aqueous cleavage of the Si-C bond of Si(OH)3-CH2OH (a cluster model of a low-k film, as made or after a plasma) by water, +3 explicit H2O, pure H2O, associative by ωB97M-V/SMD//B3LYP-D4 (remark: this method missed its lab check) => electronic energy of the pre-reaction complex with respect to the separated reactants -44.9 kJ/mol, E_elec rel. to isolated reactants (TS1, Si-O formation, 2 × H transfer) 23.5 kJ/mol, electronic energy of the intermediate adduct with respect to the isolated reactants 17.5 kJ/mol, electronic energy of the second transition state (Si–C bond breaking with hydrogen transfer) with respect to the isolated reactants 112.0 kJ/mol, product complex (PC) electronic energy relative to infinitely separated reactants -153.2 kJ/mol
the aqueous cleavage of the W-O bond of WO2(OH)-OWO2OH (a cluster model of WO3) by OH⁻, no further explicit waters, etchant at 1 mol/L, hydrolysis by ωB97M-V/SMD//B3LYP-D4 (remark: this method missed its lab check; includes the metal's uptake of water; the metal may hold too few waters; with so few waters the separated reactants lie too high, so the etchant seems too reactive; forms with a further bridge, which can be much lower, were left out) => electronic energy of the pre-reaction complex with respect to the separated reactants -183.2 kJ/mol, electronic activation energy ΔE‡ for breaking the W–O bond, referenced to infinitely separated reactants -168.8 kJ/mol, product complex (PC) electronic energy relative to infinitely separated reactants -172.5 kJ/mol
aqueous reaction Si(OSiH3)3-NHSiH3 + H3O⁺ (acid hydrolysis of the Si-N bond, silicon oxynitride cluster model), 3 additional explicit H₂O, etchant at 1 mol L⁻¹, associative reaction path by ωB97M-V/SMD//B3LYP-D4 (remark: this method missed its lab check) => electronic energy of the pre-reaction complex with respect to the separated reactants -34.3 kJ/mol, electronic energy change from the separated reactants to the first transition state (forming the Si-O bond) -25.4 kJ/mol, electronic energy of the intermediate adduct with respect to the isolated reactants -42.8 kJ/mol, electronic energy of the second transition state (Si–N bond breaking with hydrogen transfer) with respect to the isolated reactants -20.3 kJ/mol, product complex (PC) electronic energy relative to infinitely separated reactants -92.9 kJ/mol
the aqueous cleavage of the Si-C bond of SiF3-CH3 (a cluster model of a low-k organosilicate) by water (helped by NH3), 3 further explicit waters, etchant at 1 mol/L, associative path by ωB97M-V/SMD//B3LYP-D4 (remark: this method missed its lab check) => electronic energy of the pre-reaction complex with respect to the separated reactants -20.4 kJ/mol, electronic energy of the first transition state (Si–O bond formation with hydrogen transfer) with respect to the isolated reactants -15.5 kJ/mol, electronic energy of the intermediate adduct with respect to the isolated reactants -82.4 kJ/mol, electronic energy of the second transition state relative to the separated reactants (Si-O forms, Si-C breaks and H transfer) 71.2 kJ/mol, product complex (PC) electronic energy relative to infinitely separated reactants -176.8 kJ/mol
Si–O bond cleavage in Si(OSiH3)3-OH (a cluster model of SiO2) by HCl in aqueous solution, 3 additional explicit water molecules, 1 M preassociated etchant, direct pathway without adduct formation by ωB97M-V/SMD//B3LYP-D4 (remark: this method missed its lab check) => electronic energy of the pre-reaction complex with respect to the separated reactants -42.4 kJ/mol, electronic energy of the transition state relative to the separated reactants (Si-Cl forms, Si-O breaks and 2 H transfers) 22.4 kJ/mol, product complex (PC) electronic energy relative to infinitely separated reactants 0.4 kJ/mol
the aqueous oxidation of the Si-Si bond of Si(SiH3)(OH)F-SiH3 (a cluster model of silicon) by H2O2, 3 further explicit waters, etchant at 1 mol/L, multistep oxidation by ωB97M-V/SMD//B3LYP-D4 (remark: this method missed its lab check) => electronic energy of the pre-reaction complex with respect to the separated reactants -31.6 kJ/mol, electronic energy of the first transition state (Si–O bond formation with hydrogen transfer) with respect to the isolated reactants -8.7 kJ/mol, electronic energy of the intermediate adduct with respect to the isolated reactants -13.8 kJ/mol, electronic energy of the second transition state relative to the separated reactants (Si-O forms, Si-Si breaks, O-O breaks and H transfer) 31.6 kJ/mol, product complex (PC) electronic energy relative to infinitely separated reactants -590.3 kJ/mol
the aqueous cleavage of the Ge-S bond of Ge(OH)3-SGeH3 (a cluster model of sulfur-passivated germanium) by F⁻, 3 further explicit waters, etchant at 1 mol/L, associative path by ωB97M-V/SMD//B3LYP-D4 (remark: this method missed its lab check) => electronic energy of the pre-reaction complex with respect to the separated reactants -60.7 kJ/mol, electronic energy change from the separated reactants to the first transition state (forming the Ge-F bond) -42.3 kJ/mol, electronic energy of the intermediate adduct with respect to the isolated reactants -62.8 kJ/mol, ΔE_elec of the Ge–S bond-breaking transition state TS2 vs. separated reactants -29.6 kJ/mol, product complex (PC) electronic energy relative to infinitely separated reactants -35.5 kJ/mol
Si–Sn bond cleavage in Si(OH)3-SnH3 (a cluster model of SiGeSn) by HF in aqueous solution, 3 additional explicit H₂O, etchant at 1 mol L⁻¹, associative reaction path by ωB97M-V/SMD//B3LYP-D4 (remark: this method missed its lab check) => electronic energy of the pre-reaction complex with respect to the separated reactants -38.7 kJ/mol, electronic energy of the first transition state (Si–F bond formation with hydrogen transfer) with respect to the isolated reactants -7.1 kJ/mol, electronic energy of the first intermediate (adduct) relative to the separated reactants -32.6 kJ/mol, ΔE_elec of the Si–Sn bond-breaking transition state TS2 vs. separated reactants -18.3 kJ/mol, electronic energy of the bond-cleaved second intermediate (new substituent at the center) measured from the reactants at infinite separation -56.9 kJ/mol, relative electronic energy of TS3 (H transfer, separated reactants set to zero) -39.6 kJ/mol
HF-induced Si–Si bond scission in the silicon model cluster Si(SiH3)2(OH)–SiH3 in the aqueous phase, no further explicit waters, etchant at 1 mol/L, direct path with no adduct by ωB97M-V/SMD//B3LYP-D4 (remark: this method missed its lab check) => electronic energy of the pre-reaction complex with respect to the separated reactants -29.8 kJ/mol, electronic energy of the transition state relative to the separated reactants (Si-F forms, Si-Si breaks and H transfer) 129.7 kJ/mol, product complex (PC) electronic energy relative to infinitely separated reactants -138.1 kJ/mol
reaction of aqueous OH⁻ with SiH(SiH3)2-Br (a cluster model of Si after halogen etching) that breaks the Si-Br bond, extra explicit H2O: 3, etchant: 1 mol/L, pathway: direct, no adduct by ωB97M-V/SMD//B3LYP-D4 (remark: this method missed its lab check) => electronic energy of the pre-reaction complex with respect to the separated reactants -23.0 kJ/mol, product complex (PC) electronic energy relative to infinitely separated reactants -168.4 kJ/mol
aqueous cleavage of the Si-Cl bond of Si(OSiH3)3-Cl (a cluster model of SiO2 with leftover Cl) by water, neat H₂O, direct path not via an adduct, 3 added explicit H₂O by ωB97M-V/SMD//B3LYP-D4 (remark: this method missed its lab check) => electronic energy of the pre-reaction complex with respect to the separated reactants -31.8 kJ/mol, electronic energy of the transition state relative to the separated reactants (Si-O forms, Si-Cl breaks and 2 H transfers) -9.5 kJ/mol, product complex (PC) electronic energy relative to infinitely separated reactants -73.5 kJ/mol
neutral aqueous hydrolysis of GaCl2(H2O)–PH2 (a cluster mimicking GaP) at the Ga–P bond, model with 3 extra explicit waters, bond hydrolysis in pure water by ωB97M-V/SMD//B3LYP-D4 (remark: this method missed its lab check; includes the metal's uptake of water; the metal may hold too few waters) => electronic energy of the pre-reaction complex with respect to the separated reactants -52.9 kJ/mol, electronic energy of the first transition state relative to the separated reactants (H transfer) 17.3 kJ/mol, electronic energy of the intermediate relative to the separated reactants (with the bond whole and no new group other than water on the metal) -33.1 kJ/mol, ΔE_elec of the Ga–P bond-breaking transition state TS2 vs. separated reactants -35.0 kJ/mol, product complex (PC) electronic energy relative to infinitely separated reactants -43.9 kJ/mol